Computed values

diffusion of the Al self-interstitial along the (211) twin boundary in θ-CuAl2; DFT-PBEsol (remark: not checked against measurements; the defect's lowest form includes an antisite, and might come apart); defect segregation energy with respect to bulk CuAl2 (negative = bound): -0.70 eV